Crystal & Symmetry & Case & Functional & Remark & Result \\
\hline
amorphous GaZnO_x (Ga/Zn = 1/1) & - & Zn atom (with a share of the trapped electrons; neighbours O at 1.89 and 2.01 Å; nearest metal Ga at 2.32 Å; 2.31 Å from the defect) at interstitial H (charge -1; as a hydroxyl; nearest metals Zn at 2.3 Å, Zn at 2.4 Å, Ga at 2.6 Å, Zn at 2.9 Å and Ga at 2.9 Å) & r²SCAN & such values missed their lab check; a learned potential made the glass; metals trap two of the electrons; includes a lasting rearrangement of the glass & ⁶⁷Zn NMR quadrupolar coupling parameter C_Q 47.3 MHz; asymmetry parameter η of the electric field gradient tensor 0.67 \\
amorphous InZnO_x (In/Zn = 1/2) & - & O atom (bonded to 3 In and 1 Zn at 2.01 to 2.19 Å), quenched sample no. 7, free of defects & r²SCAN & such values missed their lab check; a learned potential made the glass; the sign means little, as η is near 1 & ¹⁷O quadrupolar coupling constant C_Q -1.27 MHz; asymmetry parameter η of the electric field gradient tensor 0.93 \\
CdTe & - & Si-on-Cd substitution (SiCd), chemical potentials referenced to the elemental phases & rev-vdW-DF2 with HSE06 band edges & not checked against measurements & formation energy (E_F = E_g/2) 1.91 eV; equilibrium charge state for a mid-gap Fermi level 2 e \\
amorphous In-Zn oxide (In:Zn = 5:1) & - & In atom (bonded to 6 O; 2.95 Å from the defect) at interstitial H (charge -1; as a hydroxyl; nearest metals In at 2.6 Å, In at 2.6 Å, In at 2.7 Å, Zn at 2.9 Å and In at 2.9 Å) & HSE06 on r2SCAN geometries & such values missed their lab check, which had only other elements; a learned potential made the glass; it may ionize in a larger cell; metals trap two of the electrons, and in HSE06 such forms are almost never as stable as charge +1; includes a lasting rearrangement of the glass & C_Q(¹¹⁵In) -123 MHz \\
α-Al2O3 & - & Ni interstitial (Ni_i), N↑ − N↓ equivalent to 1 μB at q = +1 and 0 μB at q = 0 & DD-r2SCAN & one vibration describes it poorly; the carrier changes its orbital on the way; from an extrapolated curve; such barriers missed their lab check, and real ones can be far lower & ΔE_b for electron capture, q = +1 (classical, from potential energy curves along the configuration coordinate) 0.01 eV \\
Ga2O3 with an amorphous structure & - & Ga atom (neighbours O at 1.90, 1.93, 2.04, 2.05, 2.10 and 2.12 Å; nearest metal Ga at 2.87 Å; 2.66 Å from the defect) at interstitial H (charge +1; as a hydroxyl; nearest metals Ga at 2.3 Å, Ga at 2.6 Å, Ga at 2.7 Å, Ga at 2.7 Å and Ga at 2.9 Å) & LAK on r2SCAN geometries & such values missed their lab check; a learned potential made the glass & nuclear quadrupole coupling constant C_Q of ⁷¹Ga 9.3 MHz; asymmetry parameter η of the electric field gradient tensor 0.73 \\
TiSi2 & Cmcm & Mn-on-Ti substitution (MnTi) & optB86b-vdW on r2SCAN geometries & not checked against measurements & solution energy of Mn relative to bulk Mn and bulk Ti 2.07 eV \\
ZrH3Cl + H2 → ZrH4 + HCl (gas-phase protonolysis) & - & - & ωB97X-D3(BJ) & - & reaction entropy change ΔS at 298 K and a pressure of 1 bar 8.8 J/(mol K); reaction zero-point energy change ΔE_ZPE 1.3 kJ mol⁻¹ \\
C & Fd-3m & B_i at the 90° Shockley partial, Burgers vector 1/6⟨112⟩, line along ⟨110⟩, glide plane (111), core structure: glide set, with the double-period reconstruction, one defect per 10.1 Å of line & HSE06 on r2SCAN geometries & not checked against measurements & ε(0/-1) − E_VBM in the bulk 2.49 eV; ε(-1/-2) − E_VBM in the bulk 5.09 eV \\
amorphous In-Zn oxide (In:Zn = 1:1) & - & O atom (neighbours Zn at 1.94 Å (which has 4 O), Zn at 1.98 Å (5 O), In at 2.11 Å (5 O), In at 2.21 Å (6 O)), defect-free, quenched sample 6, 1 eV broadening, energy scale calibrated to ZnO's measured peak & r2SCAN with half a core hole & not checked against measurements; a learned potential made the glass & O K-edge absorption cross section at the 1st of 3 peaks 1.15 Mb; cross section at the 2nd of 3 maxima in the O K-edge NEXAFS 1.07 Mb; oxygen K-edge X-ray absorption cross section at peak 3 of 3 0.50 Mb \\
zirconium–oxygen bond rupture by the combined action of HF and H3O⁺ in water for the Zr(OSiH3)2(OH)–OSiH3 cluster representing zirconium silicate & - & reactants plus 3 explicit H2O, preformed etchant complex conc. 1 M, incoming group attaches to the metal first & ωB97M-V/SMD//B3LYP-D4 & this method missed its lab check; the change with temperature is unreliable; the metal has fewer neighbors than in many solids, so may react far more easily than its film; the metal may hold too few waters; ωB97M-V's barriers on metals are below measured ones; forms with a further bridge, which can be much lower, were left out & Gibbs free energy barrier at 80 °C (largest rise from the reactants or any preceding minimum) 29.5 kJ mol⁻¹; log₁₀(k_TST/s⁻¹) per bond (80 °C, [preassociated etchant] = 1 M) 8.5 \\
ZrN(100) slab, initially bare, with F surface coverage of 4.8 atoms per square nanometre & - & removal of one surface atom as ZrF(g), in-plane supercell area: 0.84 nm2 & RPBE//r2SCAN+rVV10 & not checked against measurements; an upper bound & energy required for removal at the least strongly held site found, any ligands being taken from the surface 7.08 eV \\
Si dangling bond (backed by three O) with added S near the interface of SiO2 on Si0.75Ge0.25(001) strained to Si & - & d_int = 3.6 Å (in a-SiO2, from interface #2) & HSE & one site in one model; a lower structure may be missing; this method missed its lab check & E(0/-1) − E_V, with E_V of Si0.75Ge0.25 0.02 eV \\
balanced reaction 5 TiI4 + 32 SiHCl3 → Ti5Si3 + 9 SiCl4 + 20 SiCl3I + 16 H2 (solid Ti5Si3, all other species gaseous) & - & - & rev-vdW-DF2 & this method missed its lab check, putting depositions too far uphill & electronic contribution to the reaction energy 4.63 eV; reaction free energy ΔG(T = 200 °C, p_i = 1 bar for each gas) 1.50 eV; reaction free energy ΔG(T = 300 °C, p_i = 1 bar for each gas) 0.98 eV; reaction free energy ΔG(T = 400 °C, p_i = 1 bar for each gas) 0.44 eV \\
hydroxylated monoclinic HfO2(-111), with 2.3 terminal OH and 2.3 bridging OH per nm² & - & surface O atom (bonded to 3 Hf, and to V of the adsorbate; 1.4 Å below the adsorbate-free surface's top heavy atom) beside the adsorbed product of the step O-H* + VO(OiPr)3 → O-VO(OiPr)2* + iPrOH, coverage 0.76 per nm² & HSE06 ΔSCF on r2SCAN+rVV10 geometries & its lab check passed, but had no case like this; the product may have lower forms & O 1s core ionization energy (relative to the vacuum level of the surface with no adsorbate, calibrated using one experimental peak) 534.95 eV; O 1s CLS relative to the substrate component -0.25 eV \\
a-InGaZnO (In:Ga:Zn = 4:1:1) & - & In atom (bonded to 4 O and 1 H; to 5 O without the defect; 1.99 Å from the defect) at an O vacancy with one H 2.5 Å away (charge -1; as H on metal; the missing O was bonded to 4 In; the metals nearest to the vacant site are In at 1.9 Å, In at 2.0 Å, In at 2.0 Å, In at 2.4 Å and In at 3.7 Å) & r²SCAN & not checked against measurements; a learned potential made the glass; the structure isn't a minimum in HSE06; it may ionize in a larger cell; metals trap two of the electrons, and in HSE06 such forms are almost never as stable as charge +1; includes a lasting rearrangement of the glass; without the cell's charged background, about 0.2 eV higher per unit of positive charge; with the core hole its sign may differ & initial-state In 1s core-level binding energy shift relative to the In average in the defect-free film 0.54 eV; initial-state ΔBE(In 1s) vs. the same atom without the defect 0.47 eV \\
gas-phase reaction of RhCl(PF3) with CH3OH giving the oxidative-addition product RhH(CH3O)Cl(PF3) & - & - & r2SCAN-D4//ωB97X-D3(BJ) & the same calculation in ωB97M-V missed its lab check on transition metals' reaction enthalpies & heat of reaction ΔH at 298 K -88.2 kJ mol⁻¹ \\
Si(001)-2×1 with adsorbed H on all spectator sites & - & band of the antisymmetric C-H stretch of CH3 bonded to Si (2 modes per cell) at the reacting site after the step SiH3CH3(g) → SiH2CH3* + H* (at the two atoms of one dimer (bare Ge and bare Ge)), slab model with a cell area of 2.4 nm² & r2SCAN+rVV10 & not checked against measurements; the product may have lower forms & infrared band strength per cell for out-of-plane polarisation 3.6 km/mol \\
the reaction SiH3Cl* → SiH3* + Cl* on Si-terminated tetragonal MoSi2(112) precovered with 9.7 CO per nm² & - & 1.24 nm² cell & r2SCAN+rVV10//rev-vdW-DF2 & the same calculation in rev-vdW-DF2 missed its lab check on clean surfaces' barriers; the surface itself rearranges; the layer rearranges into a lower form than its reference; an adsorbed state may be short-lived; the layer has a lower arrangement that the search missed; counts from the reactant's rearranged layer; the top may be too high, as its layer is in a higher form than the reactant's; may include a further rebuilding of the surface; only an estimate, as no saddle converged & intrinsic activation energy of the surface step, from the adsorbed reactant 2.01 eV \\
HCHO/Ru(0001) precovered with p-cymene at a density of 0.6 nm⁻² & - & 1.59 nm² cell, cymene: p-cymene & rev-vdW-DF2 & - & d(C_ads–Ru_surf), shortest 2.12 Å; d(O_ads–Ru_surf), shortest 2.17 Å; intramolecular C–H bond length of the adsorbed species 1.10 Å; intramolecular C–O bond length of the adsorbed species 1.41 Å \\
monoclinic ZrO2 & - & pair made of a Si-on-Zr substitution and an Y-on-Zr substitution (SiZr–YZr), charge 0, spin 1/2, about C1 symmetry, nucleus: O with 3 Zr at 2.10 to 2.22 Å and 1 O at 2.18 Å, 2.18 Å from the atom with the most spin & DD-PBE0 on HSE06 geometries & a lower, rearranged state exists & ¹⁷O hyperfine coupling (A_xx + A_yy + A_zz)/3 -54.6 MHz; anisotropic ¹⁷O hyperfine coupling constant b (A∥ = a + 2b) -57.4 MHz; nuclear quadrupole coupling constant of ¹⁷O -6.27 MHz; net spin within the atom's Voronoi cell 0.358 electrons \\
3C-SiC & F-43m & Al on Si's site next to interstitial H, 3C polytype, charge 0, Cs symmetry & RPBE at r2SCAN's lattice & - & H–C bond length at the defect 1.116 Å; Al–H bond length at the defect 1.703 Å \\
AlCl3 on η2-CuAl(001), Al/Cu termination, axes chosen so that b < c < a & - & - & rev-vdW-DF2 & this method missed its lab check on binding energies & Gibbs adsorption energy within the harmonic approximation at 200 °C and 10 Pa -0.95 eV; Gibbs adsorption energy within the harmonic approximation at 300 °C and 10 Pa -0.71 eV; Gibbs adsorption energy within the harmonic approximation at 400 °C and 10 Pa -0.46 eV \\
zinc-blende BP & F-43m & Ta interstitial (Ta_i), defects of charge +1, ignoring scattering from mobile carriers & r2SCAN + T-matrix and Boltzmann transport & this method missed its lab check on dopants that give free carriers & lattice thermal conductivity (LTC) with 1 × 10^17 defects/cm^3 at T = 300 K 460 W/mK; phonon thermal conductivity at 300 K and a defect density of 1 × 10¹⁸ cm⁻³ 395 W/mK; phononic thermal conductivity at 300 K with 1 × 10¹⁹ defects per cubic centimetre 229 W/mK; lattice thermal conductivity (LTC) with 1 × 10^20 defects/cm^3 at T = 300 K 74.4 W/mK \\
six-coordinate site of α-AlF3(01-12) & - & ligand transfer F* + BCl3 → Cl* + BFCl2, which hands Cl to a top Al atom (originally bonded to 6 F), in-plane supercell area: 1.92 nm2 & rev-vdW-DF2//r2SCAN+rVV10 & r2SCAN+rVV10 missed its lab check on barriers; a lower path may exist & intrinsic barrier from the adsorbed state 0.78 eV; energy of the TS referenced to the separated reactants -0.03 eV; reverse barrier height referenced to an intermediate 0.64 eV \\
WC & P-6m2 & free-standing 3.06 nm thick (11-20) film, 21 atomic layers, 300 K, current along [0001], by projection on atomic spheres & r²SCAN & magnetic here, unlike the bulk, perhaps spuriously; functionals differ widely on its moments & relative surface-state contribution to the ballistic conductance (states with over 75% weight within 5 Å of the surface) 48 % \\
TaCl5 + PH3 → Ta(PH2)Cl4 + HCl (gas-phase protonolysis) & - & - & transition-state theory with Eckart tunneling on CCSD(T)//ωB97X-D3(BJ) & the same calculation in ωB97M-V missed its lab check on rates; its basis overbinds saddles with such heavy atoms, so the barrier is probably too low & log₁₀ of the rate coefficient in cm³ molecule⁻¹ s⁻¹ at 100 °C in the high-pressure limit -26.7; log₁₀ of the rate coefficient in cm³ molecule⁻¹ s⁻¹ at 200 °C in the high-pressure limit -23.8; log₁₀ of the rate coefficient in cm³ molecule⁻¹ s⁻¹ at 300 °C in the high-pressure limit -21.9; log₁₀ of the rate coefficient in cm³ molecule⁻¹ s⁻¹ at 400 °C in the high-pressure limit -20.6 \\
pristine Ni(111) & - & ordered monolayer of the thiol C6HF5S (R-SH → RS* + ½ H2, R = pentafluorophenyl), areal density 3.85 nm⁻², 2-molecule supercell & optB88-vdW on rev-vdW-DF2 geometries & not checked against measurements & energy of reaction per attached molecule starting from the unfunctionalised substrate and the gas (negative if downhill) -1.98 eV \\
zircon (ZrSiO4) & - & pair made of a F-on-O substitution and a La-on-Zr substitution (FO–LaZr), charge +1, spin 1/2, about C1 symmetry, nucleus: F with 1 Si at 1.65 Å, 1 La at 2.41 Å and 1 Zr at 2.48 Å, part of the defect, 5.44 Å from the atom with the most spin & r2SCAN on HSE06 geometries & the defect's images may have set the spin's place; in a test radical the isotropic part was over 25% off the all-electron value & isotropic ¹⁹F hyperfine coupling constant -0.25 MHz; anisotropic ¹⁹F hyperfine constant b (A∥ = a + 2b) 0.40 MHz \\
O interstitial defect near the Al2O3–GaN(0001) interface & - & 0.0 Å into the GaN from interface 2, the N face, (000-1), of GaN against Al2O3, bonded to 3 Ga at charge +2, bonded to 3 Al at charge -2 & HISS & one site in one model; shallow levels aren't counted; includes a wider rearrangement of the stack; the defect moves or rebonds away from this site; its depth differs with its charge & preferred charge state in the p-type limit (Fermi level at the GaN VBM) 2 e; thermodynamically stable charge state at E_F = E_CBM in GaN -2 e \\
(101) surface of α-cristobalite SiO2 with 4.9 chlorine atoms per square nanometer & - & etch step (*O)3SiCl + Cl2(g) → (*O)2SiCl2 + *OCl (Cl2 breaking the Si-O back bond), lateral cell size: 1.63 nm² & transition-state theory on RPBE//r2SCAN+rVV10 & r2SCAN+rVV10 missed its lab check on barriers; a lower path may exist & log10 of the reaction rate per free site in s⁻¹ from the gas phase at 1 Torr and 25 °C -56.8; log10 of the reaction rate per free site in s⁻¹ from the gas phase at 1 Torr and 250 °C -31.7; log10 of the reaction rate per free site in s⁻¹ from the gas phase at 1 Torr and 600 °C -18.1 \\
InP & - & Ag-on-In substitution (AgIn), charge-state-specific ground-state geometry & r²SCAN & - & ε(−/2−) − E_v 0.52 eV; pressure coefficient of the (-1/-2) transition level relative to the valence band maximum 10 meV/GPa; ∂(E_CBM − ε(-1/-2))/∂P 75 meV/GPa \\